[r2SCAN+D3(BJ)] rhombohedral ZnCdGaSc₃O₈ [R3m, rhombohedral]: enthalpy of formation = -2.85 eV atom⁻¹
[GGA-PBE] Ga6SbPTe4 [C2/m]: enthalpy of formation = -0.13 eV atom⁻¹
[PBE+D3(BJ)] monoclinic KAgGeS₃ [P2₁, monoclinic]: enthalpy of formation = -0.69 eV atom⁻¹
[PET-OMat-S+D3(BJ) (machine-learned potential)] rhombohedral MoSeTe [R3m, rhombohedral]: enthalpy of formation = -0.46 eV atom⁻¹
[PET-OMat-S (machine-learned potential)] monoclinic Ni₄SiPd₃ [Pm, monoclinic]: enthalpy of formation = -0.16 eV atom⁻¹
[GGA-PBE] orthorhombic Si₂P₂O [Cmc2₁, orthorhombic]: enthalpy of formation = -0.80 eV atom⁻¹
[LAK] MoCo2 [Fd-3m] (remark: doubtful: it includes the strain energy of another functional's geometry): enthalpy of formation = 0.16 eV atom⁻¹
[GGA-PBE] tetragonal HfCd [P4/nmm, tetragonal]: enthalpy of formation = -0.08 eV atom⁻¹
[PET-OMAD-S (machine-learned potential)] trigonal In₂AlN₃ [P3m1, trigonal]: enthalpy of formation = -0.41 eV atom⁻¹
[GGA-PBE] cubic Li₂CdSb [Fm3̄m, cubic] (remark: doubtful: it includes the strain energy of another functional's geometry): enthalpy of formation = -0.40 eV atom⁻¹
[LDA] rhombohedral NiZnTe₂ [R3m, rhombohedral]: enthalpy of formation = 0.12 eV atom⁻¹
[GGA-PBEsol] rhombohedral Cd₂Mg₃Se₃Te₂ [R3m, rhombohedral]: enthalpy of formation = -0.81 eV atom⁻¹
[MACE-MPA-0 (machine-learned potential)] rhombohedral La₂GaScO₆ [R3̄, rhombohedral]: enthalpy of formation = -3.25 eV atom⁻¹
[r²SCAN] KScTi2O6 [P4/mmm]: enthalpy of formation = -3.08 eV atom⁻¹
[PBE+D3(BJ)] orthorhombic InB₃N₂P₂ [Imm2, orthorhombic]: enthalpy of formation = 0.10 eV atom⁻¹
[r²SCAN] orthorhombic Cd₂ZnSe₃ [Imm2, orthorhombic]: enthalpy of formation = -0.78 eV atom⁻¹